Computed values

Ni3Sn (P63/mmc), (0001) surface, 10.6 Å film | DFT (PBEsol) | work function: 4.8 eV
Sc₂SeTe₂ (R3̄m), 2D sheet, thickness of 2 layers | PBE+D2 (remark: doubtful) | work function: 5.1 eV
WTiSi₄(110) surface (F222), film thickness 8.1 Å | vdW-DF2 | work function: 4.3 eV
CsCl-type AgLi(110) surface, film thickness 11.2 Å | DFT (r2SCAN) | work function: 3.5 eV